DFT results

At the r2SCAN level, VIrPtZn (space group P4mm) shows a V/N of 14.0 Å³ per atom.